First-principles data

[HSE06 on r²SCAN geometries] amorphous Ga-Zn-O with Ga:Zn = 1:5, O atom (bonded to 1 Ga and 3 Zn at 1.86 to 2.08 Å), non-defective cell, melt-quench realization 1 (remark: such values missed their lab check; a learned potential made the glass): quadrupole coupling C_Q of ¹⁷O = -2.17 MHz
[HSE06 on r²SCAN geometries] a-InGaZnO4 obtained at a quenching rate of 3 K ps⁻¹, O atom (bonded to 1 In, 1 Ga and 2 Zn; 3.38 Å from the defect) at interstitial H (charge -1; as a hydroxyl; nearest metals Ga at 2.4 Å, In at 2.6 Å, Ga at 2.7 Å, Ga at 2.9 Å and Zn at 3.1 Å) (remark: such values missed their lab check; a learned potential made the glass; metals trap two of the electrons, and in HSE06 such forms are almost never as stable as charge +1): quadrupole coupling C_Q of ¹⁷O = 1.63 MHz